First-principles data

(111)-cut slab of cubic HfO<sub>2</sub> (P-43m) with 5 cationic layers and vacuum on both sides, with 2 adsorbed H<sub>2</sub>O per face in a 44 Å² surface unit cell by r²SCAN+rVV10 (remark: not checked against measurements; the film left that phase as it relaxed, and what it became depends on the search) => excess stress per surface in the direction of the 7.16 Å cell edge (positive values tensile) -2.35 N/m, half the slab's total excess 2D stress perpendicular to the 7.16 Å lattice vector (tensile positive) 0.65 N/m, magnitude of the excess shear force per unit length per face along the 7.16 Å cell edge 0.78 N/m